Calculated properties

When gaseous GaBr2 (name: gallium dibromide) is calculated with binary-encounter-Bethe (BEB) theory on G0W0 levels//ωB97X-D3(BJ) (remark: not checked against measurements), the total EI cross section (70 eV) is 11.6 Å², the total EI cross section (100 eV) is 10.9 Å², the total EI cross section (200 eV) is 8.39 Å², the total EI cross section (500 eV) is 4.96 Å² and the total EI cross section (1000 eV) is 3.06 Å².
We ran HSE06 on r2SCAN+rVV10 geometries on the 180° domain wall on (010) in polar orthorhombic (Pca21) Hf0.911Si0.089O2 (with the tetragonal pattern reversed and the polar layers in register, which is locally Pbca, one random arrangement of 168 sites) (remark: not checked against measurements) and found that its domain wall energy is 40 mJ/m².
When the aqueous conversion of [La(C2HO4)(H2O)7]²⁺ (capped square antiprismatic, singlet, ligand bound by 2 carboxyl O, protonated at carboxyl O) to [La(C2HO4)(H2O)6]²⁺ (dodecahedral, singlet, ligand bound by 2 carboxyl O, protonated at carboxyl O) (balanced by liquid water; ligand, in any protonation state: oxalate) is calculated with ωB97M-V/SMD//B3LYP-D4 with no outer waters (remark: not checked against measurements), the standard Gibbs energy change (ΔG°, 25 °C) is -0.8 kJ mol⁻¹.
We ran HSE on substitutional N on the O site near the interface of SiO₂ on the polar faces of Al₀.₂₅Ga₀.₇₅N (5.5 Å into the amorphous SiO2 from interface 2, the N face, (000-1), of Al0.25Ga0.75N against SiO2, at a site bonded to 2 Si, Fermi level at the VBM of Al0.25Ga0.75N, against N2 molecules and O2 molecules) (remark: one site in one model; not converged with the cell's size; an unsure charge correction; not checked against measurements) and found that its formation energy for a defect charge of +3 is 1.30 eV.
When a Cr(La) center in A-lanthanum oxide (total magnetization (μB): 0 for q = +3, 1 for q = +2) is calculated with HISS (remark: a lower electronic state was found; such values missed their lab check), the E_rel (q = +3, from the q = +2 geometry) is 1.26 eV, the Huang-Rhys parameter for charge state +3, from the relaxed geometry of charge state +2 is 38, the effective phonon frequency ħΩ for charge state +3 in the +3/+2 configuration coordinate diagram is 29 meV, the E_rel (q = +2, from the q = +3 geometry) is 1.28 eV, the Huang-Rhys parameter for charge state +2, from the relaxed geometry of charge state +3 is 38 and the effective phonon frequency ħΩ for charge state +2 in the +3/+2 configuration coordinate diagram is 30 meV.
We ran HSE on Au on Si's site next to B on Si's site in diamond cubic Si [Fd-3m] (net spin 2 μB at charge 0 and 3 μB at charge -1) (remark: the spin is unsure; the pair isn't bound at some charges; such barriers missed their lab check, and real ones can be far lower) and found that its classical electron capture barrier at charge 0 from the configuration coordinate diagram is 0.61 eV, its electron capture barrier from Marcus theory (initial charge state 0) is 0.60 eV and its hole capture barrier from Marcus theory (initial charge state -1) is 0.59 eV.
We ran harmonic transition-state theory on r2SCAN+rVV10//rev-vdW-DF2 on splitting of Zn(C₂H₅)Cl* into co-products ZnCl* and C₂H₅* on the (111) face of iridium (remark: the same calculation in rev-vdW-DF2 missed its lab check on barriers) and found that its log10 of the reverse rate coefficient in s⁻¹ per surface site at 300 °C, for unit coverages of the reacting species is 4.5 and its log₁₀ of the surface reaction probability per collision from the gas phase at 300 °C is 0.0.
When an unsupported nanowire of diameter 0.42 nm with its axis along [110], made of cubic tantalum carbide [No. 225] (4-atom Ta₂C₂ repeat unit, axial transport at 300 K) is calculated with PBEsol on rescaled r2SCAN geometries (remark: not checked against measurements), the ballistic quantum conductance at ΔE_F = -0.2 eV is 2.68 G₀, the ballistic quantum conductance at ΔE_F = -0.1 eV is 1.66 G₀, the ballistic quantum conductance at ΔE_F = +0.1 eV is 0.977 G₀ and the ballistic quantum conductance at ΔE_F = +0.2 eV is 0.995 G₀.
When the reaction 5 MoCl4(g) + 32 SiHCl3(g) → Mo5Si3(s) + 29 SiCl4(g) + 16 H2(g) is calculated with optB88-vdW//rev-vdW-DF2 (remark: this method missed its lab check, putting depositions too far uphill), the ΔE_el for the reaction is -13.59 eV, the thermodynamic driving force as ΔG of reaction at 200 °C, each gas at 1 bar is -14.75 eV, the thermodynamic driving force as ΔG of reaction at 300 °C, each gas at 1 bar is -14.87 eV and the thermodynamic driving force as ΔG of reaction at 400 °C, each gas at 1 bar is -15.01 eV.
When Ti_Si at the coincidence-site-lattice interface between Si-terminated NiSi₂(111) and O-terminated α-quartz SiO₂(0001) (0.88 nm² of interface per solute atom, surface cell ratio 7:4, relative rotation 19.1°, residual SiO₂ strain 2.4% / 2.4%) is calculated with r²SCAN (remark: not checked against measurements; an idealized interface, with no sites tried inside the SiO2; the partner has distorted), the ΔE_seg for the lowest-energy segregation site, bulk NiSi₂ substitutional reference (negative = attractive) is -0.42 eV.
When the reaction HfCp2(NH)Cl* + H* → HfCp2(NH)* + HCl* on Hf/N-terminated HfN(100) is calculated with RPBE//rev-vdW-DF2 (remark: the barrier may be far too high, as the path may not begin at the reactant's lowest pose; the path's real top is probably higher; probably too high; only an estimate, as no saddle converged; a reactant or product has no intact minimum), the energy barrier measured from the isolated adsorbed reactants is 2.47 eV.
We ran HSE on the Al(Si)-Be(Si) associate in 4H-silicon carbide (4H polytype, charge 0, spin 1/2, on the hexagonal site of Si and the quasi-cubic site of Si, about Cs symmetry, nucleus: C with 1 Be at 1.80 Å and 3 Si at 1.87 to 1.89 Å, 3.16 Å from the atom with the most spin) (remark: the ground state is unsure; may be spin-contaminated; rough, as it's sensitive to the k-mesh) and found that its isotropic ¹³C hyperfine coupling constant is 18.3 MHz and its b(¹³C) (where A∥ = a + 2b) is 7.10 MHz.
We ran r2SCAN on HSE06 geometries on a Sr(Ga) center in wurtzite gallium nitride [No. 186] (charge 0, spin 1/2, about Cs symmetry, nucleus: N with 3 Ga at 1.96 to 1.98 Å and 1 Sr at 2.32 Å, with the most spin) and found that its C_Q(¹⁴N) is 3.02 MHz and its atomic spin population (Voronoi partitioning) is 0.701 electrons.
We ran BEEF-vdW on rev-vdW-DF2 geometries on an ordered monolayer of the thiol C10H5F17S (R-SH → RS* + ½ H2, R = 1H,1H,2H,2H-perfluorodecyl) on bare θ-TaN(0001), ending in Ta (remark: not checked against measurements; the uncoated surface has a lower, rebuilt form; a small difference, which magnifies errors) and found that its energy change per molecule added on taking the packing density from 2.69 to 3.36 per nm² (negative if energy is released) is -3.6 eV and its energy change per molecule added on taking the packing density from 3.36 to 3.84 per nm² (negative if energy is released) is -3.4 eV.
When the recoil ejection of Mo from the surface of 1L MoS₂ with 1.4 F_S substitutions per nm² (surface-normal outward recoil, Mo with 5 Mo-S / 1 Mo-F bonds to the surface, 1.58 Å below the topmost atom, lateral cell 1.40 nm², 0 K) is calculated with r2SCAN molecular dynamics (remark: not checked against measurements; it probably has to squeeze past another atom; from the kinematics of one elastic head-on hit from behind, so not a sputtering threshold), the minimum He ion energy needed to transfer the threshold recoil energy is 111 eV, the minimum Ne ion energy needed to transfer the threshold recoil energy is 29.8 eV, the minimum Ar ion energy needed to transfer the threshold recoil energy is 20.6 eV, the minimum Kr ion energy needed to transfer the threshold recoil energy is 17.2 eV, the minimum Xe ion energy needed to transfer the threshold recoil energy is 17.6 eV and the knock-on threshold (incident electron energy) is 502 keV.
When a Zn atom (bonded to 4 O; 3.60 Å from the defect) at an O vacancy with one H 2.9 Å away (charge -1; as H on metal; the missing O was bonded to 4 Zn; the metals nearest to the vacant site are Zn at 1.1 Å, Zn at 1.6 Å, Zn at 2.2 Å, Zn at 3.2 Å and Zn at 3.3 Å) in a-InGaZnO (In:Ga:Zn = 1:1:4) is calculated with HSE06 on r2SCAN geometries (remark: such values missed their lab check; a learned potential made the glass; metals trap two of the electrons, and in HSE06 such forms are almost never as stable as charge +1; includes a lasting rearrangement of the glass; the sign means little, as η is near 1), the ⁶⁷Zn NQCC (C_Q) is 28.2 MHz.